DFT results

the (11-22)[1-100] symmetric tilt grain boundary in hcp Ru, pulled along its normal at 0 K with the lateral lattice held, 44-site bicrystal 4.7 Å across at its narrowest with boundaries 13 Å apart, 450 eV cutoff by r²SCAN (remark: not checked against measurements; a rearranged structure's, as it gave way in part first, so it may depend much on the loading steps; usually a few % past an instability) => ideal tensile strength (the highest normal stress) 37.6 GPa